DFT results

| Formula | System | Method | Remark | Result |
|---|---|---|---|---|
| the first transition state in the aqueous cleavage of the Si-O bond of Si(OH)2F-OSiH3 (a cluster model of SiO2) by OH⁻ | 6 further explicit waters, etchant at 1 mol/L, associative path; at this point: Si-O forms | B3LYP-D4/C-PCM | - | length of the Si–O bond to the leaving group 1.657 Å; absolute value of the imaginary frequency 112 cm⁻¹; Si-O distance (forming bond) 2.201 Å; forming bond–leaving group bond angle 81 deg |
| first transition state in the aqueous cleavage of the Si-O bond of Si(CH3)(OH)2-OSiH3 (a cluster model of a low-k organosilicate) by water | no further explicit waters, etchant at 1 mol/L, associative path; at this point: Si-O forms | B3LYP-D4/C-PCM | - | length of the Si–O bond to the leaving group 1.720 Å; absolute value of the imaginary frequency 127 cm⁻¹; Si-O distance (forming bond) 2.068 Å; forming bond–leaving group bond angle 78 deg |
| the fourth transition state in the aqueous cleavage of the Si-O bond of Si(OSiH3)(OH)2-OH (a cluster model of SiO2) by water | 3 further explicit waters, in pure water, associative path; at this point: Si-O breaks | B3LYP-D4/C-PCM | - | length of the Si–O bond to the leaving group 2.257 Å; absolute value of the imaginary frequency 128 cm⁻¹ |
| intermediate in the aqueous cleavage of the Si-O bond of Si(OSiH3)(CH3)2-OSiH3 (a cluster model of a low-k organosilicate) by HF with H3PO4 | 3 further explicit waters, etchant at 1 mol/L, its parts already together, associative path; at this point: adduct | B3LYP-D4/C-PCM | - | length of the Si–O bond to the leaving group 1.857 Å; Si–F distance to the incoming group 1.840 Å; angle between the newly formed bond and the leaving-group bond 172 deg |
| the third transition state in the aqueous cleavage of the Si-O bond of Si(OSiH3)2(OH)-OH (a cluster model of SiO2) by water | 3 further explicit waters, in pure water, associative path; at this point: H transfer | B3LYP-D4/C-PCM | - | length of the Si–O bond to the leaving group 1.747 Å; absolute value of the imaginary frequency 448 cm⁻¹ |
| second intermediate in the aqueous cleavage of the Si-O bond of SiF3-OHf(OH)3 (a cluster model of a silicate of Hf) by HF with H3O⁺ | 3 further explicit waters, etchant at 1 mol/L, its parts already together, associative path; at this point: adduct | B3LYP-D4/C-PCM | - | length of the Si–O bond to the leaving group 1.701 Å |
| intermediate in the aqueous cleavage of the Si-O bond of SiH2(SiH3)-OH (a cluster model of silicon) by acid hydrolysis with H3O⁺ | 3 further explicit waters, etchant at 1 mol/L, associative path; at this point: adduct | B3LYP-D4/C-PCM | - | length of the Si–O bond to the leaving group 2.371 Å |
| fourth intermediate in the aqueous cleavage of the Si-O bond of SiF3-OAl(OH)2(H2O) (a cluster model of a silicate of Al) by HF with H3O⁺ | 3 further explicit waters, etchant at 1 mol/L, its parts already together, associative path; at this point: adduct | B3LYP-D4/C-PCM | - | length of the Si–O bond to the leaving group 1.839 Å |
| third transition state in the aqueous cleavage of the Si-O bond of SiF3-OGa(OH)2(H2O) (a cluster model of a silicate of Ga) by HF | 3 further explicit waters, etchant at 1 mol/L, associative path; at this point: Si-O forms | B3LYP-D4/C-PCM | - | length of the Si–O bond to the leaving group 1.730 Å; absolute value of the imaginary frequency 77 cm⁻¹; Si-O distance (forming bond) 2.963 Å; forming bond–leaving group bond angle 72 deg |
| first intermediate (INT1) of the SiF<sub>3</sub>-OSiH<sub>3</sub> + OH⁻ reaction in water (Si–O bond cleavage, cluster model of SiO<sub>2</sub>) | 4 further explicit waters, etchant at 1 mol/L, associative path; at this point: adduct | B3LYP-D4/C-PCM | - | length of the Si–O bond to the leaving group 1.662 Å |
| fourth transition structure for aqueous hydrolysis of Si-O in Si(OH)F<sub>2</sub>-OSiH<sub>3</sub>, as a cluster model of SiO<sub>2</sub> | 1 further explicit water, in pure water, associative path; at this point: Si-O breaks | B3LYP-D4/C-PCM | - | length of the Si–O bond to the leaving group 2.296 Å; absolute value of the imaginary frequency 101 cm⁻¹ |
| transition state 2 of the aqueous H<sub>3</sub>O⁺ acid hydrolysis cleaving Si-O in Si(OSiH<sub>3</sub>)(OH)<sub>2</sub>-OSiH<sub>3</sub>, a cluster representing SiO<sub>2</sub> | no further explicit waters, etchant at 1 mol/L, associative path; at this point: Si-O breaks | B3LYP-D4/C-PCM | - | length of the Si–O bond to the leaving group 2.361 Å; absolute value of the imaginary frequency 129 cm⁻¹ |
| the second transition state in the aqueous cleavage of the Si-O bond of Si(OH)F2-OSi(OH)3 (a cluster model of SiO2) by OH⁻ with N(CH3)4⁺ | 3 further explicit waters, etchant at 1 mol/L, its parts already together, associative path; at this point: 2 H transfers | B3LYP-D4/C-PCM | - | length of the Si–O bond to the leaving group 1.651 Å; absolute value of the imaginary frequency 1086 cm⁻¹ |
| the fourth transition state in the aqueous cleavage of the Si-O bond of Si(NH2)3-OSiH3 (a cluster model of silicon oxynitride) by HF with HCl | 3 further explicit waters, etchant at 1 mol/L, its parts already together, associative path; at this point: H transfer | B3LYP-D4/C-PCM | - | length of the Si–O bond to the leaving group 1.870 Å; absolute value of the imaginary frequency 521 cm⁻¹ |
| second transition state in the aqueous cleavage of the Si-O bond of Si(OSiH3)3-OSiH3 (a cluster model of SiO2) by F⁻ with NH4⁺ | 3 further explicit waters, etchant at 1 mol/L, its parts already together, associative path; at this point: Si-O breaks | B3LYP-D4/C-PCM | - | length of the Si–O bond to the leaving group 2.440 Å; absolute value of the imaginary frequency 141 cm⁻¹ |
| second TS of Si-O bond breaking in the low-k organosilicate model cluster Si(CH<sub>3</sub>)F<sub>2</sub>-OSiH<sub>3</sub> by HF<sub>2</sub>⁻ in aqueous solution | 3 further explicit waters, etchant at 1 mol/L, associative path; at this point: H transfer | B3LYP-D4/C-PCM | the vibrations don't confirm a saddle | length of the Si–O bond to the leaving group 1.877 Å; absolute value of the imaginary frequency 28 cm⁻¹ |
| the second intermediate in the aqueous cleavage of the Si-O bond of Si(OH)F2-OH by two HF | 3 further explicit waters, etchant at 1 mol/L, its parts already together, associative path; at this point: adduct | B3LYP-D4/C-PCM | - | length of the Si–O bond to the leaving group 1.836 Å |
| intermediate in the aqueous cleavage of the Si-Si bond of Si(SiH3)F2-SiH3 (a cluster model of silicon) by H3PO4 | 3 further explicit waters, etchant at 1 mol/L, associative path; at this point: adduct | B3LYP-D4/C-PCM | - | Si–O distance to the incoming group 2.445 Å; angle between the newly formed bond and the leaving-group bond 74 deg |
| second activated complex formed when an aqueous HF<sub>2</sub>⁻ ion cleaves the silicon–oxygen bond of the SiO<sub>2</sub> model compound Si(OSiH<sub>3</sub>)F<sub>2</sub>-OSiH<sub>3</sub> | no further explicit waters, etchant at 1 mol/L, associative path; at this point: Si-F forms and H transfer | B3LYP-D4/C-PCM | - | length of the Si–O bond to the leaving group 1.663 Å; absolute value of the imaginary frequency 640 cm⁻¹; Si-F distance (forming bond) 2.205 Å; forming bond–leaving group bond angle 166 deg |
| transition state of the gas-phase ligand exchange Co(acac)2 + Si2H6 → CoH(acac) + CH3C(O)CHC(CH3)OSiH2SiH3 | quartet path; acac: acetylacetonate | ωB97X-D3(BJ) | - | Si-O distance (forming bond) 1.85 Å; Si–O Mayer bond order (forming bond) 0.58 |
| third transition structure of acid hydrolysis by H<sub>3</sub>O⁺ of the Si-O bond of Si(OH)F<sub>2</sub>-OSiH<sub>3</sub> (SiO<sub>2</sub> cluster model) in water | 2 further explicit waters, etchant at 1 mol/L, associative path; at this point: H transfer | B3LYP-D4/C-PCM | - | length of the Si–O bond to the leaving group 1.830 Å; absolute value of the imaginary frequency 189 cm⁻¹ |
| third intermediate in the aqueous cleavage of the Si-O bond of SiF3-OZr(OH)3 (a cluster model of a silicate of Zr) by HF with H3O⁺ | 3 further explicit waters, etchant at 1 mol/L, its parts already together, associative path; at this point: adduct | B3LYP-D4/C-PCM | - | length of the Si–O bond to the leaving group 1.798 Å |
| second transition state in the aqueous cleavage of the Si-O bond of Si(C6H5)(OH)2-OSiH3 (a cluster model of a low-k film or a silane's monolayer) by acid hydrolysis with H3O⁺ | 3 further explicit waters, etchant at 1 mol/L, associative path; at this point: Si-O breaks and H transfer | B3LYP-D4/C-PCM | - | length of the Si–O bond to the leaving group 2.097 Å; absolute value of the imaginary frequency 494 cm⁻¹ |
| initial intermediate of aqueous acid hydrolysis with H<sub>3</sub>O⁺ of the Si-O bond in SiF<sub>3</sub>-OSiH<sub>3</sub>, a cluster model for SiO<sub>2</sub> | 1 further explicit water, etchant at 1 mol/L, associative path; at this point: adduct | B3LYP-D4/C-PCM | - | length of the Si–O bond to the leaving group 1.655 Å |
| product complex of the gas-phase ligand exchange Pt(acac)2 + SiH<sub>2</sub>I<sub>2</sub> → Pt(acac)I + SiH<sub>2</sub>IOC(CH<sub>3</sub>)(CHC(CH<sub>3</sub>)(O)) | singlet; acac: acetylacetonate | ωB97X-D3(BJ) | - | Si–O separation for the bond created by the reaction 1.72 Å; bond order (Mayer) of the Si–O bond formed on going from reactants to products 1.84 |
| the gas-phase protolysis SiBr4 + H2O2 → SiBr3OOH + HBr | - | ωB97X-D3(BJ) | - | Si-O distance (new bond, first product) 1.66 Å; MBO of the newly formed Si–O bond in product 1 1.27; q_Si (Hirshfeld, product 1) 0.32 e; new H–Br bond length in the second product 1.42 Å; Mayer bond order of the new H-Br bond in the second product 0.99 |
| gas-phase ligand exchange between Si(CH<sub>3</sub>)(OCH<sub>3</sub>)<sub>3</sub> and Al(CH<sub>3</sub>)<sub>3</sub> to form Si(CH<sub>3</sub>)<sub>2</sub>(OCH<sub>3</sub>)<sub>2</sub> and Al(CH<sub>3</sub>O)(CH<sub>3</sub>)<sub>2</sub> | - | ωB97X-D3(BJ) | - | length of the first reactant's silicon–oxygen bond undergoing reaction 1.64 Å; Mayer bond order (MBO) of the reactive Si–O bond in the first reactant 1.19; Hirshfeld charge of Si in the first reactant 0.51 e; reacting Al-C bond distance in reactant 2 1.96 Å; second-reactant Mayer bond order for the Al–C bond that undergoes reaction 1.05; Hirshfeld partial charge on the Al atom of the second reactant 0.59 e |
| gas-phase formation of SiI<sub>2</sub>(OH)<sub>2</sub> and H<sub>2</sub> from SiHI<sub>2</sub>OH and H<sub>2</sub>O by protonolysis | - | ωB97X-D3(BJ) | - | Si-O distance (new bond, first product) 1.62 Å; MBO of the newly formed Si–O bond in product 1 1.34; q_Si (Hirshfeld, product 1) 0.38 e; H–H bond distance (new bond, second product) 0.76 Å; Mayer bond order (MBO) of the H–H bond formed in the second product 1.00 |
| second intermediate in the aqueous cleavage of the Si-O bond of Si(OSiH<sub>3</sub>)(OH)F-OSiH<sub>3</sub> (a cluster model of SiO<sub>2</sub>) by HF<sub>2</sub>⁻ with NH<sub>4</sub>⁺ | 3 further explicit waters, etchant at 1 mol/L, its parts already together, associative path; at this point: adduct | B3LYP-D4/C-PCM | - | length of the Si–O bond to the leaving group 1.881 Å |
| second reaction intermediate (IM2) in the aqueous-phase Si–O scission of the SiO<sub>2</sub> model cluster Si(OH)F<sub>2</sub>-OSiH<sub>3</sub> by H<sub>3</sub>PO<sub>4</sub> | 4 further explicit waters, etchant at 1 mol/L, associative path; at this point: adduct | B3LYP-D4/C-PCM | - | length of the Si–O bond to the leaving group 1.858 Å |
| the second transition state in the aqueous cleavage of the Si-O bond of Si(CH2Cl)(CH3)2-OSiH3 (a cluster model of a silylated oxide or low-k film) by OH⁻ | 3 further explicit waters, etchant at 1 mol/L, associative path; at this point: Si-O breaks | B3LYP-D4/C-PCM | - | length of the Si–O bond to the leaving group 2.511 Å; absolute value of the imaginary frequency 77 cm⁻¹ |
| the second intermediate in the aqueous cleavage of the Si-O bond of Si(CH3)2(OH)-OSiH3 (a cluster model of a low-k organosilicate) by HF with HCl | 3 further explicit waters, etchant at 1 mol/L, its parts already together, associative path; at this point: adduct | B3LYP-D4/C-PCM | - | length of the Si–O bond to the leaving group 1.794 Å; Si–F distance to the incoming group 1.735 Å; angle between the newly formed bond and the leaving-group bond 83 deg |